1. C substituting for O, with H added, near the a-Al2O3/a-InGa3Zn2O8 interface, within non-crystalline InGa3Zn2O8, 1.0 Å from interface no. 1: r2SCAN (remark: one site in one model; a metastable level in HSE06; the glass itself may hold the carrier; the passivant doesn't stay bonded at the defect; includes a wider rearrangement of the stack; its depth differs with its charge; the same calculation in HSE06 missed its lab check) transition level above valence band of amorphous InGa3Zn2O8 (+2/+1) 1.61 eV
2. Ga_Hf point defect close to the interface of amorphous HfO2 on amorphous InGa3Zn2O8, distance to interface 1 = 1.9 Å, in a-HfO2, O coordination number 6: r2SCAN (remark: one site in one model; a metastable level in HSE06; involves a charge at which the stack's own anions bond to each other; not converged with the cell's size; the same calculation in HSE06 missed its lab check) transition level above valence band of amorphous InGa3Zn2O8 (+1/0) 1.04 eV